Computed values

CuAu-ordered CuInS2 (P-4m2), at 300 K
functional: DFT (r2SCAN)
lattice thermal conductivity: 9.2 W m-1 K-1
isotopically pure κ_ph: 9.3 W m-1 K-1
lattice thermal conductivity κ_L for 100 nm grains: 4.1 W m-1 K-1
thermal diffusivity due to phonons: 5.2 mm²/s
constant-volume heat capacity: 1.79 MJ/(m³ K)
anharmonic phonon line width in % of frequency (heat-capacity-weighted average): 1.8
experiment: CuInS2 (chalcopyrite, I-42d): thermal conductivity = 0.037 W/(cm K), or 3.7 W/(m K)

monoclinic Sr6SeS5 (C2/m), T/K = 600
functional: r2SCAN+rVV10
lattice thermal conductivity along the a axis: 4.1 W m-1 K-1
lattice thermal conductivity along [010]: 3.8 W m-1 K-1
c-axis phonon thermal conductivity k_ph: 4.2 W m-1 K-1